Computed values

HSE06 ΔSCF on r²SCAN+rVV10 geometries predicts that a C atom (in C5H9O2; bonded to H and 2 C) of reacted acetylacetone (enol) (turned into C5H9O2 (with H from the slab, on Si)) on hydrogen-terminated silicon (111) with one hydrogen atom on each outermost silicon atom (coverage 0.87 per nm²) (remark: other products may be lower) has a BE(C 1s) relative to E_vac of the surface prior to adsorption (single-line experimental calibration) of 288.55 eV.

r²SCAN+rVV10 predicts that the ligand transfer F* + SnCl4 → Cl* + SnFCl3, which hands Cl to a top Al atom (originally bonded to 2 O and 2 F) on amorphous-phase Al2O3, θ(F) = 7.2 nm⁻² (1.11 nm² cell) (remark: this method missed its lab check on barriers; a higher saddle may lie on the way; a lower path may exist; one patch of a glass that a learned potential made; the surface is metastable, as it has a lower form) has an intrinsic activation energy (relative to the adsorbed reactant) of 0.66 eV, a TS energy relative to separated reactants of -0.08 eV, a barrier for the reverse step, starting from the adsorbed products of 0.59 eV and a highest overall barrier between any state and a later state, with the desorption step counted of 1.30 eV.

r²SCAN-D4//ωB97X-D3(BJ) predicts that the gas-phase ion-pair formation e⁻ + 1,3-C4H6 → CH2CHCCH2⁺ + H⁻ + e⁻ (parent molecule: 1,3-butadiene) (remark: not checked against measurements) has a thermochemical threshold at 0 K of 10.92 eV.

RPBE//rev-vdW-DF2 gives the reaction H2O* + O* → 2 OH* on N-terminated ε-TaN(10-11) (remark: not checked against measurements) a reaction energy with each species adsorbed separately of -0.54 eV.

r²SCAN with semicore states predicts that an In atom (bonded to 5 O at 2.08 to 2.24 Å) (the lower in coupling of 2 such) in a-In2O3 (defect-free, quenched sample 3) (remark: such values missed their lab check, which had only other elements; a learned potential made the glass) has a quadrupole coupling constant C_Q of ¹¹⁵In of 105 MHz.

ωB97M-V//ωB97X-D3(BJ) gives gaseous B(SiH3)3 (name: tris(silyl)borane) a Si 3p AO contribution to the ionized MO (vertical ionization) of 39 %, a B 2p AO contribution to the ionized MO (vertical ionization) of 36 %, a H 1s AO contribution to the ionized MO (vertical ionization) of 20 % and a r_rms (ionized orbital, vertical ionization) of 2.0 Å.

r²SCAN-D4//PBE0-D3(BJ) predicts that the gas-phase reaction TeCl(NH2) → TeCl + NH2 (remark: not checked against measurements; spin-orbit coupling is treated only roughly) has a BDE_298 of 222.7 kJ/mol.

r²SCAN+rVV10//rev-vdW-DF2 predicts that the dissociation step *Zn(C2H5)2F → *Zn(C2H5)F + *C2H5 on the (110) facet of W (remark: the same calculation in rev-vdW-DF2 missed its lab check; an adsorbate has partly split) has a reaction barrier measured from the adsorbed reactant of 0.09 eV.

ωB97M-V//ωB97X-D3(BJ) predicts that gaseous Rh(MeCp)(CO)2 (name: dicarbonyl(methylcyclopentadienyl)rhodium) has a cation relaxation energy (E_relaxed − E_neutral geometry) of -0.39 eV.

HSE06 gives a phosphorus–vacancy defect pair (P_Si–v_C) in 4H-silicon carbide (4H polytype, charge 0, spin 1/2, on the quasi-cubic site of C and the quasi-cubic site of Si, about Cs symmetry, nucleus: C with 1 P at 1.86 Å and 3 Si at 1.89 to 1.91 Å, 4.78 Å from the atom with the most spin) an isotropic ¹³C hyperfine coupling constant of 9.65 MHz, a b(¹³C) (where A∥ = a + 2b) of 1.85 MHz, a site spin magnetisation (Voronoi-cell integration) of 0.018 electrons, a s-orbital spin population in the atom's PAW sphere of 0.002 electrons and an integrated p spin density inside the atomic PAW sphere of 0.009 electrons.

r²SCAN predicts that vacancy-mediated arsenic diffusion on the nitrogen sublattice in rock-salt zirconium mononitride (Fm-3m, No. 225) (path: the lowest for long-range travel) (remark: a rival form or path lies close; not checked against measurements) has a minimum eigenvalue of ΔP_ij = P_ij(saddle) − ⟨P_ij(ground state)⟩, averaged over orientations, P being the elastic dipole tensor (positive for expansion) of -13.3 eV, a middle eigenvalue of ΔP = P_saddle − ⟨P_ground state⟩, with ⟨ ⟩ the average over orientations (positive for lattice expansion) of 1.4 eV and a ΔP_max, largest principal elastic dipole of the transition state after subtracting the orientation-averaged ground-state dipole (positive for dilatation of the crystal) of 30.2 eV.

r²SCAN gives titanium mononitride (Fm-3m, No. 225) (in tension along [111], other stresses relaxed) a Young's modulus E in the linear elastic regime of 458 GPa.